DFT results

With r2SCAN molecular dynamics, we obtain for one impact of a neutral 25 eV Ar atom on clean (-111) surface of monoclinic HfO<sub>2</sub> (incident along the normal, on a line that passes 0.83 Å from O 1.0 Å below the top and 1.46 Å from Hf 1.5 Å below the top, slab at 0 K) (remark: one trajectory, not a mean) a maximum depth d<sub>max</sub> of Ar below the topmost host atom (negative above it) of 0.43 Å, a minimum over time of the distance from the projectile to the nearest Hf atom of 1.80 Å, a minimum over time of the distance from the projectile to the nearest O atom of 1.73 Å, a peak recoil kinetic energy of any single O atom in the slab of 7.48 eV and a peak recoil kinetic energy of any single Hf atom in the slab of 4.13 eV.